Computed values

O in-diffusion at Ni/Si-terminated NiSi(111), axes b < a < c, the most weakly bound atom of an adsorbed layer of 10.4 O atoms/nm² (8 per cell), with the others left on the surface, from its most stable site on the surface to that up to 2.15 Å deep | rev-vdW-DF2 (remark: not checked against measurements; the layer reconstructs the surface, and other reconstructions may be lower; the saddle leads to a state with another adatom moved) | overall barrier (without zero-point energy) 1.26 eV | zero-point correction to the barrier -0.03 eV | rate prefactor (300 °C) 8.2e+12 s⁻¹